B1 InN / PW91 / bulk elastic modulus: 161 GPa; vs experiment: bulk modulus = 163 GPa (rock-salt, high-pressure phase, zero-pressure value, energy-dispersive XRD)
Au-Fe compound Au3Fe (C2/m) / MACE-MPA-0 (machine-learned potential) / bulk elastic modulus: 131 GPa
Pt (Fm-3m) / EAM (force field) / bulk elastic modulus: 281 GPa; vs experiment: bulk modulus = 273 GPa (300 K, isothermal, Vinet equation-of-state fit to shock and static data)
sodium tantalum niobium oxide Na2TaNbO6 (R3) / DFT (LDA) / bulk elastic modulus: 146 GPa